First-principles data

crystal; space group; case; functional; remark; result
clean (110) facet of Mo; -; "reaction Ta(NMe2)5 → TaC8H23N4* + C2H6N* + H* (in which further bonds part too; Ta(NMe2)5 = pentakis(dimethylamido)tantalum), cell footprint 1.12 nm²"; RPBE//r2SCAN+rVV10; "not checked against measurements; other bonds change too"; reaction energy from the separated reactants to the adsorbed products, with the surface annealed -0.59 eV
low quartz (silicon(IV) oxide); -; Ga-for-Si substitution, total spin moment of 2 μB in the +1 charge state and 1 μB in the 0 charge state, with a metastable structure in the 0 charge state; DD-r2SCAN; -; "generalized coordinate change ΔQ, charge states +1/0 2.45 amu^½ Å; largest atomic displacement between the +1 and 0 charge states 0.20 Å"
surface reaction CH2C(C)C(C)CH2O_ads → CH2C(C)C(C)CH2_ads + O_ads on Ru(0001) with 11.8 × 10¹⁴ cm⁻² of preadsorbed O; -; 1.02 nm² of surface per periodic cell; optB88-vdW//rev-vdW-DF2; not checked against measurements; surface reaction energy ΔE, each adsorbate in its own cell -0.98 eV
bare amorphous Al2O3; -; reaction Al* + 3 CH3OH(g) → Al vacancy holding 3 H + Al(OCH3)3(g) at a top Al atom (originally bonded to 3 O), 1.11 nm² cell; RPBE//r2SCAN+rVV10; "r2SCAN+rVV10 missed its lab check on which materials etch; one patch of a glass that a learned potential made"; overall reaction energy per atom removed -0.75 eV
iridium monosilicide (IrSi); Pnma, #62; randomly distributed substitutional Ir on Si sites, concentration 6% on the silicon sublattice, 3.0 per 100 sites overall, frozen ions, orientationally averaged; PBEsol + Kubo-Greenwood; "not checked against measurements; part may come from the host's own distortion; a cell changed shape, which a film might not allow"; "residual electrical resistivity 165 μΩ-cm; ρ_res/c (c = defect concentration) 55 μΩ cm per % of sites"
gaseous [LiF]2; -; name: lithium fluoride dimer; ωB97M-V without VV10//ωB97X-D3(BJ); -; permanent dipole moment 0.01 D
bare, unpassivated (110) RuAl; -; "surface Ru atom (bonded to H, 6 Al and 4 Ru, and to Ge of the adsorbate; 0.1 Å above the adsorbate-free surface's top heavy atom; one of 2 alike) beside reacted GeH4 (split into GeH2 (on Ru) and 2 × H (on Ru)), coverage = 1.00/nm2"; r2SCAN+rVV10; other products may be lower; "bonded Ru–H distance 1.76 Å; shortest Ru–Al bond length 2.58 Å; d_max(Ru–Al) 2.66 Å; shortest Ru–Ru bond 2.94 Å; d_max(Ru–Ru) 3.05 Å; surface–adsorbate Ru–Ge bond length 2.48 Å"
clean InP(110) surface after uptake of 16.3 H atoms/nm²; -; reaction 1/2 H2(g) → H(surface), simulation cell with a 1.47 nm² cross-section parallel to the surface; rev-vdW-DF2//r2SCAN+rVV10; "r2SCAN+rVV10 missed its lab check on metals; a rebuilt layer, which a real surface needn't reach"; "mean ΔE_rxn from zero up to this coverage 0.03 eV; interval-averaged reaction energy (coverage from 12.2/nm² to the current coverage) 0.10 eV"
Co(cyclo[CCHCHCHCH])(CO)2 adsorbed on Co/Si-terminated CoSi2(110); -; -; rev-vdW-DF2; -; "sum of net atomic Bader charges over the adsorbate -1.09 e; ΔΦ (after minus before adsorption) at one adsorbate per 1.62 nm² -0.24 eV; maximum harmonic vibrational wavenumber of the adsorbate 3152 cm⁻¹"
aluminium nitride (AlN); -; N-on-Al antisite defect, charge -2, spin 1, about Cs symmetry, nucleus: N with 1 N at 1.33 Å and 3 Al at 1.92 to 1.93 Å, 1.33 Å from the atom with the most spin; HSE06; -; p contribution to the site's PAW-sphere spin magnetisation 0.171 electrons
an O vacancy near the interface of monoclinic HfO2(001) on amorphous SiO2; -; 2.5 Å into the monoclinic HfO2 from interface 1, at a site bonded to 4 Hf; HSE06; "one site in one model; a metastable level; this method missed its lab check; includes rebonding"; "optical level for charge +2 to +1, above the valence-band maximum of monoclinic HfO2 5.48 eV; Franck-Condon relaxation energy in charge state +1 after the vertical transition from +2 1.88 eV; optical level for charge +1 to +2, above the valence-band maximum of monoclinic HfO2 1.70 eV; Franck-Condon relaxation energy in charge state +2 after the vertical transition from +1 1.90 eV; offset ΔQ of the potential energy minima in the configuration coordinate diagram, +2/+1 9.7 amu^½ Å"
Br_Ti defect at a depth of 4.2 Å in Si-terminated C49-TiSi2(021); -; axes a < c < b, Br relaxes off the site; BEEF-vdW on rescaled rev-vdW-DF2 geometries; "the same calculation in rev-vdW-DF2 missed its lab check on pure metals; the real surface would probably be partly covered by its own adatoms; reference state: metastable, as a structure with a displaced host atom lies over 1 eV lower"; segregation energy relative to the equivalent site 4.5 Å below the surface (negative if this site is favored) 0.12 eV
Al(C2H5)2Cp adsorbed on Al-terminated θ-CuAl2(001); -; -; rev-vdW-DF2; -; "adsorption-induced change in zero-point energy -0.05 eV; sum of net atomic Bader charges over the adsorbate -1.67 e; ΔΦ (after minus before adsorption) at one adsorbate per 1.83 nm² -0.35 eV; maximum harmonic vibrational wavenumber of the adsorbate 3084 cm⁻¹"
monoclinic zirconium(IV) oxide; P21/c, #14; oxygen divacancy, lowest-energy structure taken separately for each charge; DD-r2SCAN; not checked against measurements; "trace of the relaxation volume tensor for q = -1, E_F at the VBM -0.2 Å³; relaxation volume of the defect with charge -1, electron chemical potential at the CBM -0.6 Å³"
elemental silicon (Si); -; substitutional Ag, 1E20 defects/cc, defect charge +1, free-carrier scattering off; HSE06 (partly with r2SCAN force constants) + T-matrix and Boltzmann transport; "the same calculation in r2SCAN missed its lab check on dopants that give free carriers; may not be converged in the phonon mesh; rough, as its electronic state depends on the k-points; rough, as an atom is too loosely held to be harmonic; the force constants are rough"; "κ_lat at 300 K with boundary scattering (L = 20 nm) 11.6 W/mK; κ_lat at 300 K with boundary scattering (L = 100 nm) 18.7 W/mK; κ_lat at 300 K with boundary scattering (L = 1000 nm) 23.3 W/mK"
H scission step SiH2OC(CH3)(CHC(CH3)(O))* → SiHOC(CH3)(CHC(CH3)(O))* + H* on the Si termination of NiSi2(111); -; -; rev-vdW-DF2; this method missed its lab check; reaction barrier measured from the adsorbed reactant 0.51 eV
Al(dmap)Cl2 adsorbed on Al/Ni-terminated NiAl(110); -; dmap: 1-dimethylamino-2-propoxide; optB88-vdW//rev-vdW-DF2; "the same calculation in rev-vdW-DF2 missed its lab check on binding energies; an adsorbate has partly split"; "free energy of adsorption with harmonic vibrational contributions at 200 °C and 10 Pa -0.44 eV; free energy of adsorption with harmonic vibrational contributions at 300 °C and 10 Pa -0.16 eV; free energy of adsorption with harmonic vibrational contributions at 400 °C and 10 Pa 0.11 eV"
model 4 of SiO2 on polar 4H-SiC surfaces; -; "Si atom (bonded to 4 O at 1.63 to 1.64 Å; 5.1 Å into the amorphous SiO2 from the interface at the Si face (0001) of 4H-SiC) in a stack"; r2SCAN ΔSCF on HSE06 geometries; "atoms' shifts narrowly missed their lab check; one small model of the interface; the frozen core made Si's shifts 12% too large in test molecules; includes this model's interface dipole"; Si 2p core-electron binding energy shift (ΔCEBE), with the 4H-SiC interior average set to zero 3.12 eV
InGaZnO4 in the amorphous phase; -; "O atom (bonded to 2 In, 1 Ga and 1 Zn; 2.73 Å from the defect) at interstitial H (charge -1; as H on metal; nearest metals Zn at 1.7 Å, In at 1.8 Å, Zn at 2.8 Å, In at 2.8 Å and Ga at 2.9 Å)"; r²SCAN; "such values missed their lab check; a learned potential made the glass; usually not the lowest form at this charge"; "C_Q(¹⁷O) -1.76 MHz; electric-field-gradient (EFG) asymmetry η 0.78"
MoN; Pnma; Ru migration by the vacancy mechanism, on Mo's site, paired with a vacancy of Mo, axes b < c < a; RPBE on r2SCAN geometries; "not checked against measurements; the perfect host can distort, which makes this less sure; a lower path may be missing; activation energies built on it missed their lab check"; "migration barrier E_m (∥ [010]) 2.66 eV; upper estimate of the hopping barrier for two-dimensional migration within the (100) plane 2.81 eV; upper bound on the barrier to 3D long-range migration, E_m 2.89 eV; maximum saddle-point energy of the dopant-moving jumps, with the lowest dopant–vacancy pair as zero 2.38 eV"
the gas-phase dissociative ionization e⁻ + AsFBr2 → AsFBr + Br⁺ + 2 e⁻; -; -; PBE0-D3(BJ)//ωB97X-D3(BJ); not checked against measurements; 0 K thermochemical limit for the reaction 14.48 eV
octafluorocyclobutane adsorbed on bare Rh(111); -; adsorbed as the whole molecule, 1.01 per square nanometre; vdW-DF2; the same calculation in r2SCAN+rVV10 missed its lab check; E_ads (negative for stable adsorption) -0.33 eV
gallium mononitride (GaN); -; Cr-for-Ga substitution, q = +1, S = 1, approx. C3v; DD-PBE0 on HSE06 geometries; -; "net spin magnetization summed over all Cr sites 1.97 electrons; net spin magnetization summed over all Ga sites 0.09 electrons; net spin magnetization summed over all N sites -0.06 electrons"
surface reaction SiClOH(a) → SiOH(a) + Cl(a) on the Si termination of hexagonal MoSi2(10-11); -; -; r2SCAN+rVV10//rev-vdW-DF2; the same calculation in rev-vdW-DF2 missed its lab check; reaction barrier measured from the adsorbed reactant 0.50 eV
wurtzite ZnO; P63mc; Al on Zn's site, charge +1, atom: O with 1 Al at 1.79 Å and 3 Zn at 2.05 to 2.06 Å, 1.8 Å from the defect; r²SCAN; -; "O Bader charge q (ground state) -1.44 e; defect-induced change in the Bader charge on oxygen -0.17 e"
uncovered (0001) face of cobalt; -; "Cl atom (in Cl4Mo; bonded to Mo, and to 2 Co of the surface) of reacted MoCl5 (split into Cl4Mo (on Co) and Cl (on Co)), coverage = 1.19/nm2"; r2SCAN+rVV10; other products may be lower; "bonded Cl–Mo distance 2.41 Å; distance from Cl to the nearest surface Co atom 2.43 Å; max. Cl-Co bond length (adsorbate-substrate) 2.58 Å; vertical distance above the highest heavy atom of the adsorbate-free surface 2.3 Å"
α-AlF3(01-12) with a single AlF3 ad-unit; -; ligand transfer F* + BCl3 → Cl* + BFCl2, which hands Cl to the added Al atom (originally bonded to 5 F), simulation cell with a 1.92 nm² cross-section parallel to the surface; RPBE//r2SCAN+rVV10; not checked against measurements; "binding energy of the reactant on the surface before reaction (negative if bound) 0.17 eV; ΔE_r from isolated reactants to desorbed products -0.24 eV; ΔE from separated reactants to adsorbed products, prior to desorption -0.08 eV; desorption energy of the gaseous reaction product -0.15 eV"
isolated Ne⁰–Fe⁰ atom pair; -; lowest-lying state found, measured from the free-atom dissociation limit; scalar-relativistic LDA; not checked against measurements; "pair potential V(r) at r = 1 Å 41.05 eV; pair potential V(r) at r = 1.1 Å 25.21 eV; pair potential V(r) at r = 1.2 Å 15.48 eV; pair potential V(r) at r = 1.3 Å 9.553 eV; pair potential V(r) at r = 1.4 Å 5.929 eV; pair potential V(r) at r = 1.5 Å 3.553 eV"
cathodic reaction of [Sn(OH)5(H2O)]⁻ with 2 H⁺ and 2 e⁻ to give [Sn(OH)3]⁻ and 3 H2O in aqueous media; -; -; PBE0-D3(BJ)/SMD//B3LYP-D4 with 12 explicit outer waters; the method's mean absolute error on like measurements is 0.19 V; standard reduction potential vs. SHE 0.18 V
organosilicate glass (SiCOH) with one methyl group to each Si (modelled as Si22C22O33H66); -; one HF molecule, at one cell's bottleneck, centred 1.32 Å from the nearest atom of the undisturbed glass, closest contact H to O 1.54 Å; rev-vdW-DF2 on r2SCAN+rVV10 geometries; "not checked against measurements; the glass is a bond-switching model; a lower path may be missing"; "E_a for permeation (highest transition state on the easiest route through the glass vs. the free gas) -0.04 eV; activation energy for diffusion, from the most stable site to the top of the easiest path through the glass 0.45 eV"
HfO2 (Pca2₁); -; stress-free, uniform polarization reversal with the polar and spacer layers swapping roles; PBEsol; "not checked against measurements; another path to the same state is lower"; transition-state energy for polarization switching, relative to the initial polar state 90.3 meV per formula unit
wz-AlN:Zn,Si with 16.7% Zn and 16.7% Si as percentages of all cation sites; -; (0001) film, -1% biaxial strain, one Al32Zn8Si8N48 SQS, single-domain; LDA; not checked against measurements; "piezoelectric tensor component e33 1.16 C m⁻²; piezoelectric tensor component e31 -0.66 C m⁻²; piezoelectric tensor component e15 -0.43 C m⁻²; effective e31 of a clamped film -0.98 C m⁻²"